Calculated properties

[optB88-vdW//rev-vdW-DF2] surface reaction HfBr4* + SiH3* → HfBr3* + SiH3Br* on an Si-terminated (210) slab of HfSi (axes b < c < a) (remark: the same calculation in rev-vdW-DF2 missed its lab check; close to its periodic image, so may depend on the cell's size; a lower minimum lies just before the saddle): barrier height from the separately adsorbed reactants = 1.35 eV
[TASK] near-interface C_O in an a-Al2O3/a-InGaZn4O7 stack, z = 6.6 Å into amorphous InGaZn4O7, with z = 0 at interface 1 (remark: one site in one model; one charge is only metastable; the glass itself may hold the carrier; includes a wider rearrangement of the stack; the same calculation in HSE06 missed its lab check): trap energy E_T − E_V for the +2/+1 transition, with respect to the a-InGaZn4O7 valence band = 2.39 eV
[HSE06 hybrid DFT] NO incorporated substitutionally on the selenium sublattice of a free-standing InSe monolayer (remark: such sites, shapes and spins missed their lab check): net magnetic moment from spin at q = +2 = 1 μB, net magnetic moment from spin at q = +1 = 0.0 μB, net magnetic moment from spin at q = 0 = 1 μB, net magnetic moment from spin at q = -1 = 0.0 μB
[r2SCAN+rVV10] freestanding (10-10)-oriented α-Al2O3 (corundum structure, R-3c) film 12 cation layers thick, indices based on a 4.8 × 4.8 × 13.0 Å unit cell, Cl substituted for 2 O per 62 Å² on each face, 2 Cl per O removed (remark: not checked against measurements): mean effective coordination number CN_eff for cation plane 1 from the top surface and its counterpart from the bottom surface = 4.2, mean effective coordination number CN_eff for cation plane 2 from the top surface and its counterpart from the bottom surface = 5.4, mean effective coordination number CN_eff for cation plane 3 from the top surface and its counterpart from the bottom surface = 5.6, mean effective coordination number CN_eff for cation plane 4 from the top surface and its counterpart from the bottom surface = 5.8, mean effective coordination number CN_eff for cation plane 5 from the top surface and its counterpart from the bottom surface = 5.8, mean effective coordination number CN_eff for cation plane 6 from the top surface and its counterpart from the bottom surface = 5.8
[r2SCAN meta-GGA] wurtzite AlN (P63mc), Li on Al's site next to Si on Al's site, charge -1, C1 symmetry, atom: the defect's Si, with 4 N as neighbours: on-site force constant along the stiffest axis (all other atoms fixed) = 38.5 eV/Å², intermediate principal value of the onsite force-constant tensor Φ_ii (all other atoms clamped) = 29.0 eV/Å², smallest eigenvalue of the on-site force-constant matrix with all other atoms held fixed = 27.7 eV/Å²
[r2SCAN molecular dynamics] hydrogen-terminated silicon (110) surface (one H per topmost atom) after uptake of 2.4 HF per square nanometer, recoil ejection of H from the surface, outward normal impulse on the hydrogen atom, bound to 1 surface silicon atom and recessed 0.70 Å from the highest atom, recoil energy 3.897 eV, one trajectory in a 1.25 nm² cell at 0 K: maximum force opposing ejection of the H atom = 2.92 eV/Å, height of the H atom above its initial position when the force peaks = 0.62 angstrom, ejection angle from the surface normal as the H clears the surface = 33 °, E_kin,∥(H) on clearing the surface = 0.08 eV, E_kin of the slab at the instant the ejected H clears the surface = 0.04 eV, max. displacement in the slab as the H gets clear = 0.08 angstrom
[r2SCAN meta-GGA] MgZnO2 (Pmc2_1), Cu substituting for Mg (Cu_Mg), chemically ordered alloy: net atomic charge of Cu from Bader analysis, defect charge state +1 = 1.32 e, net atomic charge of Cu from Bader analysis, defect charge state 0 = 1.15 e, net atomic charge of Cu from Bader analysis, defect charge state -1 = 0.66 e
[HSE06 ΔSCF] HfO2 on (0001)-oriented GaN, Ga atom (bonded to 4 N at 1.86 to 2.05 Å; 1.9 Å from the defect's centre; 1.5 Å into the GaN from the interface at the N face (000-1) of GaN) at an N dangling bond (backed by three Ga) (charge -1; 1.1 Å into the GaN from the interface at the N face (000-1) of GaN) in a stack (remark: atoms' shifts narrowly missed their lab check; one small model of the interface): change in the same atom's Ga 2p binding energy on introducing the defect = -0.73 eV
[PBEsol ΔSCF on HSE06 geometries] amorphous SiO2 capped with amorphous Hf0.5Zr0.5O2, Zr atom (bonded to 6 O at 2.03 to 2.63 Å; 4.4 Å from the defect's centre; 6.0 Å into the amorphous Hf0.5Zr0.5O2 from the interface) at interstitial H (charge +1; 4.6 Å into the amorphous Hf0.5Zr0.5O2 from the interface) in a stack (remark: atoms' shifts narrowly missed their lab check; one small model of the interface): Zr 3d binding energy shift relative to the average inside the defect-free amorphous Hf0.5Zr0.5O2 = 0.40 eV, initial-state part of ΔE_B(Zr 3d) w.r.t. the mean E_B of interior sites in amorphous Hf0.5Zr0.5O2 with the defect absent = 0.47 eV, total minus initial-state Zr 3d BE shift, both measured from the mean line inside the amorphous Hf0.5Zr0.5O2 with the defect absent = -0.07 eV
[DD-r2SCAN + one-dimensional multiphonon theory with HSE06 coupling] rutile (titanium dioxide), Ti vacancy (V_Ti), spin-polarized, total moment 2 μB at charge state 0 and 1 μB at charge state -1 (remark: one charge is never the lowest (negative U); one vibration describes it poorly; depends on the cell's size; the host also self-traps holes; from an extrapolated curve; other routes probably dominate; such values missed their lab check badly, and real capture can be far faster): direct multiphonon hole capture cross-section at room temperature, charge state -1 = 1.1e-14 cm²
[optB86b-vdW on r2SCAN geometries] Os (osmium) (P6_3/mmc), Zn impurity (remark: the same calculation in r2SCAN missed its lab check on differences between solutes): equilibrium E_a for diffusion via vacancies, from the ground-state site = 5.80 eV
[LAK on r2SCAN geometries] indium zinc oxide (amorphous, 1 In per 2 Zn), O atom (bonded to 4 Zn; 3.91 Å from the defect) at interstitial H (charge -1; as a hydroxyl; nearest metals Zn at 2.2 Å, Zn at 2.2 Å, Zn at 2.6 Å, In at 2.7 Å and In at 2.9 Å) (remark: such values missed their lab check; a learned potential made the glass; it may ionize in a larger cell; metals trap two of the electrons, and in HSE06 such forms are almost never as stable as charge +1): C_Q (e²qQ/h) of ¹⁷O = -1.84 MHz